First-principles data

HF precursor or reactant on a fluorinated hexagonal wurtzite ZnO(10-10) surface with 11.9 fluorine atoms per nm² (molecular adsorption, coverage 0.75 nm⁻²) was studied in RPA+rSE@PBEsol//r2SCAN+rVV10 (remark: not checked against measurements; the surface is metastable, as it has a lower form; at best metastable, as a reacted form is lower in r2SCAN+rVV10), where its ΔE_ads (negative means binding) equals -0.52 eV.